Computed values

According to r2SCAN+D3(BJ), epsilon-dititanium nitride (space group P42/mnm) (+2.4% biaxial strain parallel to (100)) has a density of states N(E) averaged over approximately E_F ± 0.2 eV of 0.468 states/eV per atom, a strain energy of 15.39 meV/atom and an average in-plane normal stress (+ tensile, − compressive) of 8.550 GPa.
At the r2SCAN level, ScPdSn (space group P-62m) (-2% [0001] uniaxial strain) shows a density of states N(E) averaged over approximately E_F ± 0.2 eV of 0.331 states/eV per atom, a strain energy of 1.975 meV/atom and an applied uniaxial stress (σ > 0 for tension) of -1.536 GPa.